Computed values

At the HSE06 level, MgZn2Se2Te [Cm] shows a calculated band gap of 2.41 eV.

At the HSE06 level, the (010) surface plane of Ga$_{5}$P$_{3}$As$_{2}$ [Cm] (slab thickness = 7.8 Å) shows an ionization energy of 5.66 eV.